Computed values

LAK gives Ti on Hf's site in a stack of monoclinic HfO2(010) between TiN(001) electrodes with 3.7 more O per nm² (10.6 Å from the electrode's outer plane at interface 2, in the monoclinic HfO2, at a site bonded to 7 O, 9.4×10¹³ per cm²) (remark: one site in one model; not checked against measurements) a formation energy at the electrode's Fermi level (against hcp Ti and hcp Hf) of 1.61 eV.

r²SCAN predicts that Ti on Al's site in a stack of amorphous Al2O3 between Mo(110) electrodes (2.6 Å off the electrode's outermost plane at interface 1, site: 4 O, 8.9×10¹³ per cm²) (remark: one site in one model; not checked against measurements) has a formation energy at the electrode's Fermi level (against hcp Ti and fcc Al) of 0.45 eV.